First-principles data

According to HSE06 on r²SCAN+rVV10 geometries, antipolar orthorhombic (Pbca) ZrO2 doped with 6.25 cat.% Sc, charge-compensated by oxygen vacancies on 1.56% of the O sites (clamped to the polar phase's (001) plane at -1% biaxial strain, in its own lowest orientation, one quasi-random Zr30Sc2O63 cell) (remark: not checked against measurements) has a computed bandgap energy (counting any defect levels) of 5.0 eV.
At the DD-PBE0 on r²SCAN+rVV10 geometries level, rutile TiO2 with 2 Ti replaced by Sc and 1 oxygen vacancy in a supercell of 16 formula units (lowest arrangement found, stress-free, space group P1) (remark: not checked against measurements; the rutile cell can't hold a distortion that may lower it) shows a computed bandgap energy of 3.4 eV.
At the HSE06 level, polar o-ZrO2 with 12.5% of the cations replaced by Bi and 3.12% of the O sites left vacant as compensation (stress-free, one quasi-random Zr28Bi4O62 cell) (remark: not checked against measurements) shows a computed bandgap energy (counting any defect levels) of 3.7 eV.
At the HSE06 on r²SCAN+rVV10 geometries level, perovskite SrTiO3 with 4 Zr for Ti in 8 formula units (one quasi-random cell, stress-free, space group Cc) (remark: not checked against measurements) shows a computed bandgap energy of 4.2 eV.
According to HSE06 on r²SCAN+rVV10 geometries, layered hexagonal phase of AlN containing magnesium at 4.17% and zirconium at 4.17% of the cation sites, constrained to stay flat (stress-free, one quasi-random Al44Mg2Zr2N48 cell) (remark: this method missed its lab check) has a computed bandgap energy (counting any defect levels) of 4.0 eV.
At the HSE06 on r²SCAN+rVV10 geometries level, a bilayer of α-In2Se3-type Ga2S3 (fourfold side down) in AbBcA CaAbC stacking (sites lettered from the bottom, anions in capitals) (remark: not checked against measurements) shows a computed bandgap energy of 1.1 eV.
According to r²SCAN+rVV10, Ge-doped layered hexagonal AlN with charge-compensating cation vacancies (Ge on 12.5%, vacancies on 4.17% of cation sites), layers held flat (stress-free, one quasi-random Al40Ge6N48 cell) (remark: the same calculation in HSE06 missed its lab check) has a computed bandgap energy (counting any defect levels) of 3.0 eV.
According to HSE06 on r²SCAN+rVV10 geometries, vacancy-compensated Mg-doped HfO2 (monoclinic, P21/c) with 3.12% Mg on cation sites and 1.56% vacancies on O sites (clamped to the polar phase's (111) plane at +3% biaxial strain, in its own lowest orientation, one quasi-random Hf31MgO63 cell) (remark: not checked against measurements) has a computed bandgap energy (counting any defect levels) of 5.5 eV.
According to r²SCAN+rVV10, tetragonal (P42/nmc) HfO2 with Er on 6.25% of the cation sites and compensating vacancies on 1.56% of the O sites (clamped to the polar phase's (111) plane at 0% biaxial strain, in its own lowest orientation, one quasi-random Hf30Er2O63 cell) (remark: not checked against measurements; the tetragonal cell is distorted, and is tetragonal only on average; 4f levels left out) has a computed bandgap energy (counting any defect levels) of 5.0 eV.
According to LDA, monolayer SnSe in the SnS structure (relaxed from a polar start) (remark: not checked against measurements; it has no polar well) has a computed bandgap energy of 0.6 eV.
At the HSE06 level, polar orthorhombic ZrO2 with Ti substituting for 6.25% of the cations (stress-free, one quasi-random Zr30Ti2O64 cell) (remark: not checked against measurements) shows a computed bandgap energy (counting any defect levels) of 4.8 eV.
According to HSE06 on r²SCAN+rVV10 geometries, wurtzite-type Al0.75Sc0.25N with boron substituted on 2.08% of the cation sites (stress-free, one quasi-random Al35Sc12BN48 cell, uniform polarization reversal through the layered hexagonal structure) has a computed bandgap energy (at the transition state) of 3.0 eV.